Calculated properties

O19Ta7Y (space group P-6c2, hexagonal) by r²SCAN + spin-orbit coupling => VB spin splitting 0.00 meV, spin splitting of the conduction band 110 meV
Na2CaV4O12 (space group P4/nbm) by r²SCAN + spin-orbit coupling => VB spin splitting 0.00 meV, valence-band linear Rashba/Dresselhaus spin-splitting coefficient 0.00 eV Å, spin splitting of the conduction band 0.00 meV, linear spin-splitting coefficient of the conduction band 0.00 eV Å
As2F14H2Mg (space group P-1, triclinic) by r²SCAN + spin-orbit coupling => VB spin splitting 0.00 meV, valence-band linear Rashba/Dresselhaus spin-splitting coefficient 0.00 eV Å, spin splitting of the conduction band 0.00 meV, linear spin-splitting coefficient of the conduction band 0.00 eV Å
Au5F21Y2 (space group P2/c, monoclinic) by r²SCAN + spin-orbit coupling => VB spin splitting 0.00 meV, valence-band linear Rashba/Dresselhaus spin-splitting coefficient 0.00 eV Å, spin splitting of the conduction band 0.00 meV, linear spin-splitting coefficient of the conduction band 0.00 eV Å